Computed values

| Compound | Method | Remark | Result |
|---|---|---|---|
| amorphous Al50La18Si18Ta14 oxide | hybrid DFT (HSE06) | a learned potential made the glass | calculated gap with tail states 5.34 eV |
| amorphous Ge36As19Se38.7Te6.3 | r²SCAN+D3 | a learned potential made the glass | formation energy -0.0599 eV/atom |
| amorphous As50Sb16Te34 | r²SCAN+rVV10 | a learned potential made the glass | density 5.456 g/cm³; Young's modulus 23.1 GPa; mean coordination 2.71; mean bond length 2.659 Å; formation energy 0.0929 eV/atom |
| amorphous La0.5Al0.31Hf0.19O1.595 | DFT (r2SCAN) | a learned potential made the glass | static dielectric constant 18.8 |